Calculated properties

Within OFR2, Ba₂TaS₂Se₂ in I4/mmm, tetragonal (remark: doubtful: it includes the strain energy of another functional's geometry) is found to have a formation energy of -1.76 eV per atom.
The (010) surface of Mg5Rh6Bi in Cmmm (13.2 Å film) was studied in HISS, where its work function φ equals 4.26 eV.
HfNi2Si2 in I4/mmm was studied in r2SCAN, where its lattice parameter a equals 3.722 Å, its c-axis length equals 9.611 Å, its calculated density equals 8.783 g/cc, its average nearest-neighbor distance equals 2.370 Å and its separation of the closest pair of atoms equals 2.244 Å.
the (112̄0) YPdAs surface in P6₃mc, hexagonal (8.6 Å film) was studied in PBEsol, where its surface energy equals 1.39 J m⁻².